DFT results

Within LDA, Th2AsI2 (R-3m) is found to have a ΔHf of -1.25 eV/atom.
HfIr3H (P4/mmm, no. 123) was studied in Meep, on r2SCAN, where its wire-grid PER at 365 nm equals 48.0 dB and its 365 nm transmittance as a wire-grid polarizer equals 60 %.
In3O3N (R-3m, no. 166) was studied in r²SCAN, where its volumetric mass density equals 7.03 g/cm^3, its energy relative to competing phases equals 42 meV per atom and its cohesion energy equals 4.24 eV/atom.
Ti3W2Zn (P4/mmm, no. 123) was studied in r²SCAN, where its volumetric mass density equals 10.09 g/cm^3, its energy relative to competing phases equals 89 meV per atom, its cohesion energy equals 5.28 eV/atom and its density of states at the Fermi level equals 1.11 per eV per atom.
TlLa2I2 (P-3m1) was studied in r2SCAN+rVV10, where its bulk modulus K equals 22 GPa.
Within r²SCAN, KTlRe2O8 (P21) is found to have a cell volume per atom of 18.5 Å^3/atom.
Within GGA-PBEsol, Rh2B (Fm-3m, no. 225) is found to have a net magnetization of 0.00 μ_B/atom.
Within r²SCAN, the (213) surface of HgCd3In2As2S4 (Pm) is found to have a surface energy σ of 0.45 J/m^2.